## wurtzite BeO, interstitial Ti (Ti_i) diffusion, path: the lowest for long-range travel within one plane, charge +2
DFT-r2SCAN results
remark: the supercell may bias an open shell's anisotropy; not checked against measurements
ΔP_min, lowest principal value of the transition-state elastic dipole tensor less the orientational average of the ground-state one (P > 0 for expansion): -8.3 eV
intermediate principal component of the activation elastic dipole, saddle point minus orientation-averaged ground state (positive if it expands the crystal): -0.6 eV
largest eigenvalue of ΔPij = Pij(saddle) − ⟨Pij(ground state)⟩ averaged over orientations (positive for lattice expansion): 6.5 eV

## beta-Ga2O3 (010) (clean surface), F atom (in F4Mo; bonded to Mo; F-Mo 1.82 Å) of reacted MoF6 (split into F4Mo (on Ga and O) and 2 × F (on Ga)), coverage 0.73 per nm²
r2SCAN on r2SCAN+rVV10 geometries results
remark: the surface is metastable, as it has a lower form; other products may be lower; less sure, as electrons probably drifted into a level that the hole pulls down
Bader charge of F with the core hole (hole charge included): 0.06 e
adsorbate Bader electron gain in the core-hole state (overstates charge transfer): 0.48

## Ti on Ga's site near the interface of amorphous Al2O3 on β-Ga2O3(-201), 2.3 Å into the β-Ga2O3 from interface 1
DFT-HSE06 results
remark: one site in one model; shallow levels aren't counted
stable charge with the Fermi level at the VBM of β-Ga2O3: 1 e
favored defect charge state with the Fermi level at EC of β-Ga2O3: 0.00 e

## GaAs(110) with OH and H coadsorbed one per site on all first-layer Ga and As atoms respectively, band of the Ga-O stretch of O bonded to Ga and Si (mixed with the Si-O stretch of O bonded to Ga and Si; one mode per cell) at the reacting site after the step O-H* + SiMe3(NMe2) → O-SiMe3* + HNMe2, 1.4 nm² cell
DFT-PBEsol results
remark: the product may have lower forms
band position (harmonic approximation): 480 cm⁻¹

## TiN (Fm-3m), adsorbed atomic Cu on the (100) surface, unreconstructed, with the step along [010], on the vicinal (501) surface with terraces 10.5 Å wide, one Cu per 8.4 Å of step, with Cu at the step, bonded to 1 N of the step's edge, 1 N of the step's foot, 1 Ti beneath the surface and 2 Ti of the step's edge
r2SCAN+rVV10 on rescaled PBEsol geometries results
remark: not checked against measurements
energy relative to the most stable terrace site: -1.28 eV

## interstitial H close to the interface of HfO2 on the Ga-terminated (001) surface of GaAs, 0.7 Å into the amorphous HfO2 from interface 2, the lower cation-terminated (001) face of GaAs against HfO2, bonded to 1 O at charge +1, bonded to 1 O at charge -1
DFT-HSE06 results
remark: one site in one model; the H stays a proton, with its electrons on the stack's own atoms
total spin magnetic moment (q = 0): 1 Bohr magnetons
minimum bond length at the H atom (H–O bond), charge state 0: 0.967 Å
q_IAO(H), charge state 0: 0.39 e
largest local magnetic moment by Hirshfeld analysis, on Ga, charge state 0: 0.24 Bohr magnetons

## SiO2 on (11-20) 4H-SiC, Si atom (bonded to 2 O at 1.62 to 1.63 Å and 2 C at 1.79 to 1.89 Å; 2.4 Å from the defect's centre; 0.1 Å into the amorphous SiO2 from the interface) at N on C's site with added H (charge 0; 2.1 Å into the 4H-SiC from the interface) in a stack
PBEsol ΔSCF on HSE06 geometries results
remark: atoms' shifts narrowly missed their lab check; one small model of the interface; the frozen core made Si's shifts 12% too large in test molecules; includes this model's interface dipole
Si 2p binding energy shift with respect to the average in the interior of defect-free 4H-SiC: 0.59 eV
Si 2p core-level shift in the initial-state approximation, relative to the average for atoms inside the 4H-SiC in the absence of the defect: -0.04 eV
final-state shift ΔE_final(Si 2p) vs. the mean line inside defect-free 4H-SiC: 0.63 eV

## ZnCu (Pm-3m, #221), (111) cleavage, cut between atomic planes 0.84 Å apart, with Zn outermost on one side and Cu on the other
PBEsol on rescaled r2SCAN geometries results
remark: not checked against measurements
rigid W_sep (both faces together, unrelaxed): 3.71 J/m²
maximum traction under rigid separation (estimated at the r2SCAN peak-traction opening): 19.9 GPa

## the aqueous cleavage of the Sc-O bond of Sc(OH)2(H2O)-OSi(OH)3 (a cluster model of a silicate of Sc) by H3PO4, 3 further explicit waters, etchant at 1 mol/L, a path on which the metal first binds the new group
LC-ωPBE-D3(BJ)/SMD//B3LYP-D4 results
remark: this method missed its lab check; the change with temperature is unreliable; the metal has fewer neighbors than in many solids, so may react far more easily than its film; the metal may hold too few waters; ωB97M-V's barriers on metals are below measured ones; forms with a further bridge, which can be much lower, were left out
log10(k_Eyring/s⁻¹) per bond at 80 °C with 1 mol/L etchant: 5.3
log10(k_Eyring/s⁻¹) per bond at 160 °C with 1 mol/L etchant: 6.6

## GaN, S on the N site (S_N), charge +1, C3v symmetry, atom: the defect's S, with 4 Ga as neighbours
DFT-r2SCAN results
Einstein frequency along the stiffest axis (all other atoms fixed): 382 cm⁻¹
ν̃_E (intermediate-stiffness axis, all other atoms fixed): 377 cm⁻¹
single-atom vibrational frequency in the softest direction with all other atoms frozen: 376 cm⁻¹

## a-Hf0.5Zr0.5O2/a-SiO2 stack, O atom (bonded to 3 Zr at 2.02 to 2.12 Å; 2.8 Å from the defect's centre; 5.6 Å into the amorphous Hf0.5Zr0.5O2 from the interface) at interstitial H (charge -1; 3.0 Å into the amorphous Hf0.5Zr0.5O2 from the interface) in a stack
HSE06 ΔSCF results
remark: atoms' shifts narrowly missed their lab check; one small model of the interface
EB(O 1s, with defect) − EB(O 1s, same atom without defect): -0.17 eV

## the reaction MoH2Cp2* → MoHCp2* + H* on Mo(110) precovered with 10.3 CO per nm², 1.75 nm² cell
harmonic transition-state theory on rev-vdW-DF2 results
remark: this method missed its lab check on clean surfaces' barriers; any barrier to entering the layer is left out; may be too fast, as any rise to the separated fragments isn't counted
log10 of the reactive sticking probability at 300 °C, assuming no blocking by the layer: 0.0

## Co substituting for Al at the Al3Sc(111)/Ti-terminated TiN(111) coincidence interface, substituting for Al 3.6 Å from the interface plane, one solute atom per 0.87 nm², matched at 1:4 surface cells, rotated by 0°, TiN strained by -3.4% and -3.4%
DFT-r2SCAN results
remark: not checked against measurements; an idealized interface, with no sites tried inside the TiN
E_seg relative to a substitutional site in bulk Al3Sc (negative if bound): 0.16 eV

## hydroxylated MgO (111) at a bridging-OH coverage of 13.1 per square nanometre, etch step *Mg + *OH + HCl(g) + H2O(g) → *Mg-Cl + H2O(g) + H2O(g) (HCl turning OH into H2O, with H2O as the proton's relay), 0.91 nm² cell
HSE06-D3(BJ)//r2SCAN+rVV10 results
remark: not checked against measurements
energy of reaction for infinitely separated reactants and products: -0.55 eV
E(adsorbed products) − E(separated reactants): -1.22 eV
E_des (both gaseous products together): 0.67 eV

## GaP (F-43m), Ni on Ga's site at the P core of the 90° Shockley partial, Burgers vector 1/6⟨112⟩, line along ⟨110⟩, glide plane (111), core structure: glide set, with the double-period reconstruction, one defect per 15.4 Å of line
DFT-r2SCAN results
remark: not checked against measurements
charge transition level ε(0/-1) in the bulk, relative to the VBM: 0.47 eV
charge transition level ε(-1/-2) in the bulk, relative to the VBM: 1.31 eV

## a-InZnO (In:Zn = 1:5), Zn atom (with a share of the trapped electrons; neighbours O at 1.98, 2.00 and 2.18 Å; nearest metal Zn at 2.46 Å; 1.67 Å from the defect) at an O vacancy (charge 0; the missing O was bonded to 4 Zn; nearest metals Zn at 1.7 Å, Zn at 1.7 Å, Zn at 1.8 Å, Zn at 2.4 Å and Zn at 3.2 Å)
LAK ΔSCF on r2SCAN geometries results
remark: not checked against measurements; a learned potential made the glass
zinc 2p core-level binding energy minus its mean value in the film without defects: 0.25 eV

## Al3Ni2 (P-3m1, #164), free-standing (11-20) slab, 1 nm thick,, 5 atomic layers, 300 K, current along [0001]
DFT-r2SCAN results
remark: not checked against measurements
ballistic conductance per unit width for a Fermi level shift of -0.2 eV: 8.32 G₀/nm
ballistic conductance per unit width for a Fermi level shift of -0.1 eV: 7.73 G₀/nm
ballistic conductance per unit width for a Fermi level shift of +0.1 eV: 6.46 G₀/nm
ballistic conductance per unit width for a Fermi level shift of +0.2 eV: 6.49 G₀/nm

## ZrO2(001) (monoclinic, hydroxylated, bridging OH at 7.5 nm⁻²), C atom (in C4H10AlO; bonded to 3 H and C; one of 2 alike) of the adsorbed product of the step O-H* + AlMe2(OiPr) → O-AlMe(OiPr)* + CH4, coverage 0.93 per nm²
r2SCAN ΔSCF on r2SCAN+rVV10 geometries results
remark: not checked against measurements; the product may have lower forms
C 1s binding energy minus that of C bonded to 3 H and one C in gaseous AlMe2(OiPr): -0.90 eV
initial-state part of the C 1s shift (relative to C bonded to 3 H and C in gaseous AlMe2(OiPr)): 0.13 eV
final-state shift ΔEf of the C 1s level relative to C bonded to 3 H and C in gaseous Me2Al(O-i-Pr): -1.03 eV

## hcp Co (P63/mmc), Pt migration by the vacancy mechanism, path: the lowest for long-range travel, on Co's site, paired with a vacancy of Co
DFT-PBEsol results
remark: a rival form or path lies close; the same calculation in RPBE missed its lab check
migration volume (positive if pressure raises the barrier): 0.5 Å3
slope of migration energy vs. tensile biaxial strain in the (001) plane: -76 meV/%
min. dE_m/dε over orientations (uniaxial stress ∥ [100], tensile ε > 0): -46 meV/%
largest (most positive) strain coefficient of the migration energy among orientations, under uniaxial tension along [100]: 25 meV/%

## gas-phase reaction Mn(SiH3)(CO)5 → Mn(CO)5 + SiH3
a collision-limit estimate on PBE0-D3(BJ) results
remark: not checked against measurements
log10(k∞,max/s⁻¹) at 200 °C: -8.7
log10(k∞,max/s⁻¹) at 300 °C: -4.0
log10(k∞,max/s⁻¹) at 400 °C: -0.6

## gas-phase proton-transfer reaction Ta(CH3)Cl4 + HCl → TaCl5 + CH4
ωB97X-D3(BJ) results
Δ‡S at 298 K and 1 bar (singlet PES, referenced to separated reactants): -157.0 J/(mol K)
zero-point energy correction to the activation enthalpy from separated reactants (singlet pathway): 3.0 kJ mol⁻¹

## NH2/OH/NH-terminated a-Si2N2O (1.7, 3.4 and 3.4 groups/nm², respectively), etch step (*NH)2(*O)SiF + HF(g) → (*NH)(*O)SiF2 + *NH2 (HF breaking the Si-N back bond), at the Si that starts bonded to F at 1.59, O at 1.64, N at 1.69 and N at 1.71 Å, whose 1.71 Å bond breaks, 1.18 nm² cell
RPBE//r2SCAN+rVV10 results
remark: not checked against measurements; one patch of a glass that a learned potential made; one site of one small amorphous model; the surface is metastable, as it has a lower form
reactant adsorption energy (negative if bound): -0.57 eV

## bare zinc-blende ZnS(110), C atom (bonded to 2 H, C and S) of intact adsorbed EtSH, coverage 0.82 per nm²
r2SCAN ΔSCF on r2SCAN+rVV10 geometries results
remark: its lab check passed, but had no case like this
C 1s binding energy (referenced to the vacuum level of the adsorbate-free surface, calibrated to one measured line): 291.12 eV

## Al on the Ni site at the CSL interface between Si-terminated NiSi2(111) and Ta-terminated TaN(0001) in the WC structure, one solute atom per 0.88 nm², matched at 7:12 surface cells, rotated by 10.9°, TaN strained by -1% and -1%
DFT-r2SCAN results
remark: this method missed its lab check; an idealized interface, with no sites tried inside the TaN; the host has moments that may be an artifact; the conductor would break within itself first
solute-induced change in the work of separation per solute atom in the Rice-Wang model, solute on the TaN side after fracture (negative = embrittling): 0.33 eV
segregation-induced change in W_sep per unit area (solute staying on the TaN fracture surface): 0.06 J/m²